First-principles data

| crystal | space group | method | result |
|---|---|---|---|
| SrCo2(AsO4)2 | P-1 | r2SCAN+U | calculated minimum vertical gap between the valence and conduction bands 3.21 eV |
| CaCdSe2 | P4/nmm | HSE | calculated minimum vertical gap between the valence and conduction bands 2.29 eV; calculated SOC-corrected band gap 1.87 eV |